Relaxed structures from a DFT study of the aqueous cleavage of the Ga-O bond of Ga(OH)F(H2O)-OGa(OH)2(H2O) (a cluster model of Ga2O3) by H2O2 (keeping its O-O bond); 3 further explicit waters

They can include metastable forms and fragments. Learned potentials proposed many of the starting structures.

An intermediate (1 F, 2 Ga, 15 H and 11 O atoms, singlet), relaxed in B3LYP-D4 in a continuum of water:
29
pbc="F F F"
O 2.448 -0.433 1.13
Ga 1.511 -2.043 1.149
O 0.17 -2.059 2.433
O 2.534 -3.57 1.232
O 0.609 -1.952 -0.532
Ga -0.317 -0.334 -1.189
O 1.335 0.792 -0.915
O -2.084 -1.44 -1.268
F 0.059 -0.741 -2.962
O -0.84 0.161 0.64
O -1.793 -0.765 1.23
O -1.376 1.302 -1.92
O 0.861 3.389 -0.453
O -1.636 2.645 0.389
H 2.418 0.029 1.981
H 0.004 -2.95 2.774
H 3.386 -3.452 0.787
H -2.323 -1.414 -0.304
H 1.826 0.432 -0.11
H 0.994 -2.492 -1.238
H -2.801 -0.988 -1.741
H -0.922 1.786 -2.629
H -1.169 -1.356 1.751
H -1.587 1.962 -1.208
H -0.03 3.324 -0.04
H 1.438 3.751 0.236
H 1.175 1.764 -0.745
H -1.44 1.713 0.7
H -2.45 2.938 0.824

An intermediate (1 F, 2 Ga, 15 H and 11 O atoms, singlet), relaxed in B3LYP-D4 in a continuum of water:
29
pbc="F F F"
O -1.59 -2.084 -0.605
Ga -2.055 -0.33 -1.053
O -3.813 0.167 -1.034
O -1.153 -2.35 2.072
O -1.008 0.461 0.341
Ga 0.969 0.44 0.408
O 2.798 0.136 0.788
O 1.114 1.039 -1.528
F 0.918 2.209 1.1
O 0.576 -0.431 2.342
O 1.782 -1.024 2.874
O 1.215 3.701 -1.089
O 0.942 -1.508 -0.303
O -1.15 0.168 -2.598
H -1.921 -2.771 -1.202
H -4.285 -0.224 -0.282
H -0.782 -3.228 2.247
H -1.39 -2.352 1.109
H 3.232 0.964 1.038
H 1.181 2.03 -1.571
H 0.285 0.778 -2.039
H -0.068 -1.22 2.251
H 2.432 -0.687 2.18
H 2.094 4.105 -1.152
H 1.146 3.367 -0.165
H -1.319 1.337 0.618
H 0.032 -1.889 -0.495
H 1.465 -1.611 -1.114
H -1.644 0.804 -3.138

The products' complex (1 F, 2 Ga, 15 H and 11 O atoms, singlet), relaxed in B3LYP-D4 in a continuum of water:
29
pbc="F F F"
O 1.011 -2.481 -1.947
Ga 1.288 -1.199 -0.658
O -0.399 -1.619 0.391
O 2.247 -1.226 0.925
O 0.749 0.585 -1.181
Ga -0.76 1.514 2.096
O 0.364 2.182 0.78
O -2.49 1.315 1.48
F -0.649 2.612 3.552
O -0.276 -0.227 2.638
O 1.119 -0.161 3.065
O -1.434 0.541 -2.628
O -2.671 -0.486 -0.459
O 3.151 -0.836 -1.709
H 0.189 -2.963 -1.777
H -0.37 -1.176 1.291
H 0.601 1.23 -0.396
H 3.188 -1.036 0.804
H 1.21 2.496 1.134
H -2.905 2.161 1.258
H -0.074 0.616 -1.763
H -1.782 1.417 -2.856
H 1.599 -0.542 2.268
H -2.031 0.195 -1.918
H 3.527 0.047 -1.551
H -2.691 0.206 0.266
H -3.517 -0.958 -0.419
H -1.253 -1.301 -0.014
H 3.059 -0.907 -2.674

The reactants' complex (1 F, 2 Ga, 15 H and 11 O atoms, singlet), relaxed in B3LYP-D4 in a continuum of water:
29
pbc="F F F"
O 3.893 1.42 0.98
Ga 2.096 1.421 0.607
O 1.038 1.255 2.137
O 1.461 2.816 -0.445
O 1.539 -0.215 -0.206
Ga -0.118 -1.294 0.137
O 0.424 -1.299 2.144
O -1.13 0.441 0.679
F 0.765 -2.92 -0.095
O -0.555 1.326 -2.601
O -0.86 2.112 -1.428
O -1.81 -2.303 0.803
O -0.844 -1.096 -1.621
O -3.453 -1.455 -1.118
H 4.404 1.88 0.297
H 1.237 1.878 2.85
H 0.052 2.424 -1.118
H 2.119 3.149 -1.073
H 0.759 -0.388 2.396
H -0.612 0.932 1.359
H -1.155 1.059 -0.103
H 1.153 -1.92 2.308
H 1.786 -0.277 -1.142
H -0.637 0.38 -2.256
H -2.583 -2.081 0.211
H -2.075 -2.061 1.706
H -0.483 -1.767 -2.218
H -3.858 -2.132 -1.681
H -2.552 -1.285 -1.508

The reactants' complex (1 F, 2 Ga, 15 H and 11 O atoms, singlet), relaxed in B3LYP-D4 in a continuum of water:
29
pbc="F F F"
O 0.965 3.478 0.823
Ga 0.837 1.646 0.807
O 2.445 0.718 0.807
O -0.309 1.052 2.157
O -0.129 1.014 -0.707
Ga -1.216 -0.632 -1.01
O -0.022 -1.871 0.066
O -2.174 -0.102 0.738
F -2.538 -1.935 -1.241
O 2.474 -1.322 -0.82
O 2.348 -0.788 -2.157
O -2.568 0.687 -1.996
O -0.219 -0.943 -2.601
O 0.106 -1.538 2.71
H 1.766 3.786 0.373
H 3.215 1.305 0.805
H 1.351 -0.866 -2.342
H -0.499 1.719 2.833
H 0.01 -1.771 1.062
H -2.548 -0.87 1.199
H -1.562 0.361 1.391
H 0.916 -1.777 -0.249
H 0.324 1.235 -1.535
H 2.528 -0.496 -0.238
H -3.487 0.373 -1.947
H -2.577 1.583 -1.62
H -0.467 -1.783 -3.012
H 1.003 -1.715 3.032
H 0.028 -0.55 2.67
